With r2SCAN meta-GGA, we obtain for Ca1 Ge2 Ni1 in Cmcm a magnetization M of 0.00 μB/atom.

With r2SCAN+rVV10, we obtain for Cd1 Cu1 Ga1 S3 in I-42d a magnetization M of 0.00 μB/atom.

Calculations on In1 Te3 Y1 in Cmc2$_{1}$ with r2SCAN+rVV10 yield a magnetization M of 0.00 μB/atom.

Calculations on Cs2 Ge1 Te4 in P2$_{1}$/c with HSEsol yield a magnetization M of 0.00 μB/atom.